Simulation summary

r²SCAN predicts that Sr₂Pd₃GaSi₄ (space group P4̄m2, #115) has a closest Pd–Si contact distance of 2.46 Å, a closest Ga–Si contact distance of 2.56 Å and a closest Sr–Si contact distance of 3.23 Å.
r²SCAN gives Y₃Sn₂Si₂ (space group C2/m, #12) a shortest Si–Si bond length of 2.41 Å, a closest Sn–Si contact distance of 2.65 Å and a closest Y–Si contact distance of 2.94 Å.
r2SCAN+rVV10 gives C8H4IO3Re (space group P212121) a closest H–C contact distance of 1.08 Å, a closest C–O contact distance of 1.16 Å, a shortest C–C bond length of 1.42 Å, a closest Re–C contact distance of 1.89 Å and a closest C–I contact distance of 2.08 Å.
r²SCAN gives ScIrAl₂ (space group Cmcm, #63) a closest Ir–Al contact distance of 2.51 Å and a closest Sc–Ir contact distance of 2.70 Å.
r²SCAN predicts that Fe₆Pd₅Au (space group Immm, #71) has a closest Fe–Pd contact distance of 2.67 Å and a closest Pd–Au contact distance of 2.71 Å.
r2SCAN+rVV10 predicts that RbGdCuS₃ (space group Cmcm, #63) has a closest Cu–S contact distance of 2.28 Å, a closest Gd–S contact distance of 2.72 Å and a closest Rb–S contact distance of 3.36 Å.
r²SCAN gives MgNi₃Ge₂ (space group P6₃/mmc, #194) a closest Ni–Ge contact distance of 2.34 Å and a closest Mg–Ni contact distance of 2.74 Å.
r²SCAN predicts that Y15Si9C (space group P63mc) has a closest Y–C contact distance of 2.45 Å and a closest Y–Si contact distance of 2.92 Å.
r²SCAN predicts that CaAu₈Zn₂ (space group C2/m, #12) has a closest Au–Zn contact distance of 2.66 Å and a closest Ca–Au contact distance of 2.94 Å.
r2SCAN+U+rVV10 predicts that Na₂InVCl₆ (space group P1, #1) has a closest V–Cl contact distance of 2.39 Å, a closest Na–Cl contact distance of 2.72 Å and a closest In–Cl contact distance of 2.93 Å.
r²SCAN predicts that Sr2YPt4In3 (space group P-4m2) has a closest Pt–In contact distance of 2.68 Å, a closest Y–Pt contact distance of 2.82 Å and a closest Sr–Pt contact distance of 3.43 Å.
r2SCAN+rVV10 predicts that BiMnIn₂S₆ (space group P2₁/m, #11) has a closest Mn–S contact distance of 2.26 Å, a closest In–S contact distance of 2.55 Å and a closest Bi–S contact distance of 2.64 Å.